Simulation summary

With r²SCAN, we obtain for the (110) surface plane of AlCuRhSc (F-43m, #216) (10.9 Å thin film) a surface energy of 1.5 J/m². Calculations on ordered Ti5Si0.5Ge0.5 (C2/m, #12) with r²SCAN+D3(BJ)-ATM+SOC yield a density of states within about 0.4 eV of the Fermi level of 1.127 states/eV per atom and an energy of mixing from Ti5Si and Ti5Ge in the Cmmm structure of 0.887 meV/atom. Calculations on a neutral Ti-on-Ga antisite in Ti4GaSiC2 (P-6m2) (32-atom cell) with r²SCAN yield a mean outward shift of the defect site's first shell of neighbours of 0.011 Å and a largest shift of a host atom of 0.068 Å. Calculations on the (100) surface plane of Cu8Pd (I4/mmm, #139) (7.6 Å thin film) with EAM (force field) yield a surface energy of 1.7 J/m². Calculations on Ba2CaFe2O9Ru (P-3m1, #164) with r²SCAN+rVV10 (remark: doubtful: the cell and its end members may not have kept one structure) yield an energy of mixing from Ba3RuFe2O9 and Ca3RuFe2O9 in the P-3m1 structure of 13.40 meV/atom. With HSE12s, we obtain for Lu replacing Sc in K2O6RuSc (Fm-3m, #225) (sublattice concentration 1/4) (remark: doubtful: the cells may be in different spin or electronic states, so their differences needn't come from the stated change) a density of states within about 0.4 eV of the Fermi level of 0.304 states/eV per atom. With r²SCAN, we obtain for the (001) surface plane of Co2Ni4Pt3 (C2/m, #12) (11.1 Å thin film) a density of states within about 0.2 eV of the Fermi level of 0.925 states/eV per atom, a spin polarisation near the Fermi level of -69.09 % and a largest spin moment on one atom of 2.153 μB. With PBEsol, we obtain for Pb replacing Ga (site 2 of 2) in CrCuGa2Rh4 (P4/mmm, #123) (sublattice concentration 1/8) a density of states within about 0.4 eV of the Fermi level of 0.647 states/eV per atom, a spin polarisation near the Fermi level of -2.65 %, a net spin moment of the cell of 0.378 μB and a largest spin moment on one atom of 2.578 μB. Calculations on the (110) surface plane of Ag3PdSc4 (P4/mmm, #123) (9.4 Å thin film) with PBEsol yield a surface energy of 1.3 J/m². Calculations on Ag2AsSe3 (Imm2) with HSE06 (remark: doubtful: it includes the strain energy of another functional's geometry) yield a formation energy of -0.1 eV per atom. With PBEsol, we obtain for the (10-10) surface plane of AsBa3Na3Sb2 (P-62m, #189) (21.6 Å thin film) an ionization potential of 2.8 eV. With r²SCAN+SOC, we obtain for Zn replacing Nb (6-fold site) in Nb3Si2 (P4/mbm, #127) (sublattice concentration 1/18) a substitution energy of 2.6 eV. Calculations on a neutral vacant Ti site (next to 5 Ge, 2 Nb, 5 Si and 2 Ti) in Ge5NbSi3Ti3 (P2, #3) (36-site supercell, all Δμ = 0 relative to the elemental phases) with MACE-MPA-0 (machine-learned potential) yield a formation energy of 3.1 eV. With HSE06, we obtain for a neutral Ru-on-Li antisite (8-fold site) in H6Li4Ru (R-3c, #167) (44-site supercell, all Δμ = 0 relative to the elemental phases) (remark: doubtful: it includes the strain energy of another functional's geometry) a formation energy of 3.2 eV. Calculations on Ge replacing Tl in AgCl6Li2Tl (R3, #146) (sublattice concentration 1/4) with PBEsol+D3 yield a net spin moment of the cell of 0.996 μB and a largest spin moment on one atom of 0.244 μB. With PBEsol, we obtain for AuBr7Cs2 (I4/mmm, #139) a bulk modulus of 14 GPa. With optB88-vdW, we obtain for the (11-20) surface of InAl3As2Sb2 (P3m1) (4.2 Å film) an electron affinity of 3.9 eV. Calculations on Zr substituting for W (11-fold site) in WAl3 (C2/m) (12.5% Zr) with r²SCAN yield a lattice constant a of 16.41 Å, a lattice constant b of 3.661 Å, a lattice constant c of 8.322 Å, a mean distance from the doped site to its 11 nearest neighbours of 2.833 Å and a change in volume per atom of 1.923 %. Calculations on Mg2Pd8Zn (P4/mmm, #123) with rev-vdW-DF2 (remark: doubtful: it includes the strain energy of another functional's geometry) yield a formation energy of -0.3 eV per atom. With r²SCAN, we obtain for the (110) surface plane of In2PdSc (C2/m, #12) (6.7 Å thin film) a mean distance to the nearest neighbour of 2.848 Å, a distance between the film's outermost nuclei of 4.969 Å and a shortest distance between two atoms of 2.667 Å. With rMS-RPBEl, we obtain for the (100) surface plane of ordered In0.2Al0.8P (I-4, #82) (17.5 Å thin film) an ionization potential of 5.1 eV. With HSE06, we obtain for Ge4Pt2TaZr3 (Cm, #8) a theoretical band gap of 0.0 eV. With PBEsol, we obtain for the (110) surface plane of Ag8MgSn2 (C2/m, #12) (3.9 Å thin film) a density of states within about 0.2 eV of the Fermi level of 0.414 states/eV per atom. Calculations on Bi replacing vanadium in O3SrV (P21/m, #11) (sublattice concentration 1/6) with MGGAC yield a net spin moment of the cell of 4.009 μB and a largest spin moment on one atom of 0.962 μB. With GAM, we obtain for Ru3Rh4Co7 (P3m1) a density of states within about 0.4 eV of the Fermi level of 1.131 states/eV per atom, a spin polarisation near the Fermi level of -22.15 % and a largest spin moment on one atom of 1.924 μB. Calculations on Mo2N4Na8OS3 (P1, #1) with PBEsol (remark: doubtful: the cell and its end members may not have kept one structure) yield an energy of mixing from Na4MoN2O2 and Na4MoN2S2 in the P-1 structure of 8.506 meV/atom. With HSE06, we obtain for a slab cut parallel to the (100) plane of ordered Hf0.5Ti0.5C (t_film ≈ 10 Å, surface ∥ parent {110}_cubic, outermost Ti → Mo) a theoretical band gap of 0.0 eV. Calculations on an isolated sheet of alpha-titanium trichloride (thickness 1 layer) with r²SCAN+D3(BJ) yield a height between the outermost atoms of 2.780 Å. With HSE06, we obtain for a neutral Pt vacancy (site 2 of 3) in Th3Pt4 (R-3) (28-atom cell) a density of states within about 0.4 eV of the Fermi level of 0.532 states/eV per atom. Calculations on the (010) surface plane of Ag2Au4Pd5 (P-1, #2) (9.6 Å thin film) with HSE06 yield a work function of 5.0 eV. With r²SCAN, we obtain for Cu substituting for Si in CdSiP2 (I-42d) (1 in 10) a lattice constant a of 5.680 Å, a lattice constant c of 10.52 Å, a mean distance from the doped site to its 4 nearest neighbours of 2.255 Å and a change in volume per atom of -0.063 %. With LDA, we obtain for RuTa2 (P4/mmm, #123) (remark: doubtful: it includes the strain energy of another functional's geometry) a formation energy of -0.2 eV per atom.